First-principles data

GGA-PBEsol run on Mg2Cd4Se3Te3 (P3m1) finished: density = 5.081 g/cm³, mean distance to the nearest neighbour = 2.659 Å, lattice constant a = 4.418 Å, lattice constant c = 21.61 Å, mean distance from the Cd site to its 4 nearest neighbours = 2.716 Å